Computed values

We ran B3LYP-D4/C-PCM with no outer waters on aqueous [Au(C2O4)(H2O)]⁻ (linear, singlet, ligand bound by 1 carboxyl O; ligand, in any protonation state: oxalate) and found that its maximum harmonic vibrational wavenumber is 3778 cm^-1.
When the polar Pca2₁ phase of Hf<sub>0.5</sub>Zr<sub>0.5</sub>O<sub>2</sub> with 12.5 cat.% Sb and compensating vacancies on 3.12% of O sites (σ = 0, Hf<sub>14</sub>Zr<sub>14</sub>Sb<sub>4</sub>O<sub>62</sub> SQS (one configuration), monodomain, direction 1 = longest axis, direction 3 = +P defined from the fluorite structure) is calculated with DFT (PBEsol) (remark: not checked against measurements; uncertain, as one strain is very soft; functionals disagree widely), the d<sub>33</sub> is -4.0 pm/V.
We ran harmonic transition-state theory on RPBE//rev-vdW-DF2 on Al–acac bond scission (Al(acac)(CH<sub>3</sub>)<sub>2</sub>* → Al(CH<sub>3</sub>)<sub>2</sub>* + acac*) over Al/Sc-terminated Al<sub>3</sub>Sc(111) (acac: acetylacetonate) (remark: an earlier saddle may be higher) and found that its log10 of the reverse reaction rate per site in s⁻¹ at unit coverages and 300 °C is 4.6 and its log10 of the reaction probability per incident gas molecule at 300 °C is -15.2.
When the reaction O-H* + Ru(dmpd)2 → O-Ru(dmpd)* + Hdmpd (Ru(dmpd)2 = bis(2,4-dimethylpentadienyl)ruthenium) at a full inhibitor layer of bis(dimethylamino)dimethylsilane (bound by SiMe2(NMe2)2 + H* → SiC4H12N* + C2H7N; 2.1 per nm²) on a-SiO<sub>2</sub> with an OH site density of 4.1 sites/nm² (10 Pa gas pressure, 1.45 nm² cell) is calculated with transition-state theory on HSE06-D3(BJ)//r2SCAN+rVV10 (remark: not checked against measurements; from a constrained structure, not a true saddle; one patch of a glass that a learned potential made; the slab has a lower form; with estimated vibrations), the activation energy of the reaction from the adsorbed state, from the local Arrhenius slope at 250 °C is 2.04 eV, the log k (base 10, k in s⁻¹) for the surface reaction from the adsorbed state at 250 °C is -6.1, the log10(k<sub>rev</sub>/s⁻¹) at 250 °C is 10.5 and the log10 of the reactive sticking probability at 250 °C is -17.3.
When an intermediate in the Rh(SiH<sub>3</sub>)(CO)<sub>2</sub> + SiH<sub>3</sub>CH<sub>2</sub>CHCH<sub>2</sub> channel of the gas-phase Rh(CH<sub>2</sub>CHCH<sub>2</sub>)(CO)<sub>2</sub> + Si<sub>2</sub>H<sub>6</sub> reaction (S = 0, its only reacting bonds being the original Rh–C and the newly formed Rh–Si) is calculated with ωB97M-V//ωB97X-D3(BJ) (remark: not checked against measurements), the enthalpy at 298 K with respect to the infinitely separated reactants is -69.7 kJ mol⁻¹.
We ran r2SCAN+rVV10 on the antipolar Pbca phase of ZrO<sub>2</sub> with 6.25% of the cations replaced by Y, another 3.12% by Ti and 1.56% of the O atoms removed for charge compensation (cell and ions relaxed to zero stress, single Zr<sub>29</sub>Y<sub>2</sub>TiO<sub>63</sub> SQS cell) and found that its effective coordination number of oxygen is 3.4 and its average bond distance of O to its bonded neighbors is 2.140 angstrom.
Measurements on MgO (Fm-3m) find a = 4.21 Å (face-centered cubic, single crystal). We ran DFT (r2SCAN) on MgO (Fm-3m, cubic) and found that its lattice constant a is 4.195 angstrom.
We ran LAK on r2SCAN+rVV10 geometries on 2H-MoSe2 (P63/mmc) with P on 2.08% of the Se sites (6.7×10²⁰ cm⁻³) (bulk layered crystal, periodic array of neutral dopants, at the undoped r2SCAN+rVV10 lattice, no spin-orbit coupling) (remark: not checked against measurements) and found that its E<sub>v</sub>(doped) − E<sub>v</sub>(undoped) for the lowest sublevel of the split edge is -0.498 eV, its spectral weight of the lowest sublevel of the split valence band edge is 12 %, its energy shift upon doping of the second-lowest component of the split valence band maximum is 0.127 eV and its SW of the 2nd-lowest VBM sublevel is 87 %.